Simulation summary

compound; space group; theory; result; measured
MgFeScO4; P4122; r2SCAN+U; "density 4.03 g/cm³; energy above competing phases 43 meV/atom"; -
YNbO3; Pca21; r2SCAN+rVV10; "density 6.02 g/cm³; energy above competing phases -35 meV/atom; cohesive energy 7.28 eV/atom"; -
Nb5MoGeSb; Pmm2; r²SCAN; "density 9.02 g/cm³; cohesive energy 5.85 eV/atom; states at Fermi level 0.40 per eV per atom"; -
ScTi3C4; #65; r²SCAN; "density 4.59 g/cm³; cohesive energy 6.87 eV/atom; states at Fermi level 0.265 per eV per atom"; -
TbScSe2; #164; r²SCAN; "density 6.67 g/cm³; energy above competing phases 55 meV/atom; states at Fermi level 0.58 per eV per atom"; -
Mg2Cu3Ge; #166; r²SCAN; "density 5.94 g/cm³; energy above competing phases 33 meV/atom; cohesive energy 3.34 eV/atom; states at Fermi level 0.25 per eV per atom"; -
FeCoB; #69; r²SCAN; "density 7.87 g/cm³; energy above competing phases 45 meV/atom; cohesive energy 5.41 eV/atom; states at Fermi level 0.51 per eV per atom"; -
Ni12Al6Sb; R-3; r²SCAN; "density 7.36 g/cm³; energy above competing phases 100 meV/atom; cohesive energy 4.60 eV/atom; states at Fermi level 0.53 per eV per atom"; -
CsLaZnTe3; #63; r²SCAN; "density 5.01 g/cm³; energy above competing phases -5 meV/atom; cohesive energy 3.52 eV/atom"; density 5.248 g/cm³ (orthorhombic, 153 K, calculated from X-ray cell)
Ag6Ge6Sb5AsSe18; #1; r²SCAN; "density 5.77 g/cm³; energy above competing phases 44 meV/atom; cohesive energy 3.03 eV/atom"; -
Ti3GaC4; #221; r²SCAN; "density 5.29 g/cm³; energy above competing phases 421 meV/atom; cohesive energy 6.23 eV/atom; states at Fermi level 0.26 per eV per atom"; -
Mg3N2; R3m; r²SCAN; "density 2.67 g/cm³; cohesive energy 3.76 eV/atom"; Mg3N2 (Ia-3): density 2.712 g/cm³ (298 K), cohesive energy 439.58 kcal/mol (0 K)
Y4Zr3O12; #2; r²SCAN; "density 5.41 g/cm³; energy above competing phases -13 meV/atom; cohesive energy 7.40 eV/atom"; -
BSBr; #19; r2SCAN+rVV10; "density 2.90 g/cm³; energy above competing phases 69 meV/atom; cohesive energy 4.10 eV/atom"; -
ZnGaAlO4; #74; r²SCAN; "density 5.42 g/cm³; energy above competing phases 8 meV/atom; cohesive energy 5.18 eV/atom"; -
Li2Ag4Te3; #164; r2SCAN+rVV10; "density 6.40 g/cm³; energy above competing phases 41 meV/atom; cohesive energy 3.01 eV/atom"; -
beta-sulfur trioxide; -; optB86b-vdW; "density 2.50 g/cm³; energy above competing phases -148 meV/atom"; density 2.42 g/cm³ (asbestos-like form)
BaC18H; #174; r²SCAN; "density 2.94 g/cm³; cohesive energy 7.15 eV/atom; states at Fermi level 0.109 per eV per atom"; -
Zn2(BF4)As; #122; r2SCAN+rVV10; "density 3.56 g/cm³; energy above competing phases 22 meV/atom; cohesive energy 4.10 eV/atom"; -
ScWB3; #63; r²SCAN; "density 8.74 g/cm³; energy above competing phases 39 meV/atom; cohesive energy 6.84 eV/atom; states at Fermi level 0.16 per eV per atom"; -
CuReO4; P3121; r2SCAN+U; "density 5.13 g/cm³; energy above competing phases 19 meV/atom"; CuReO4 (phase not stated): density 5.7 g/cm³
MgS2; #205; r²SCAN; "density 2.58 g/cm³; energy above competing phases 5 meV/atom; cohesive energy 3.65 eV/atom"; -
sodium metaborate (NaBO2); #166; r²SCAN; "density 2.06 g/cm³; energy above competing phases 164 meV/atom; cohesive energy 5.51 eV/atom"; NaBO2 (R-3c): density 2464 kg/m³ (298 K)
CuNb2BSe2; #156; r²SCAN; "density 7.03 g/cm³; energy above competing phases 121 meV/atom; cohesive energy 5.36 eV/atom; states at Fermi level 0.17 per eV per atom"; -